First-principles data

LAK predicts that tetragonal Na3SbS4 [P-42_1c, tetragonal] (remark: without LO-TO splitting) has a maximum zone-center phonon frequency (no LO-TO splitting) of 397 1/cm.